Simulation summary

Zr at the Σ5 (001) twist grain boundary in bcc Mo (substituting on the most compressed Mo site, one solute atom per 0.99 nm²) was studied in r2SCAN meta-GGA (remark: this method missed its lab check), where its segregation energy ΔE_seg from a bulk Mo substitutional site (negative if bound) equals 0.27 eV.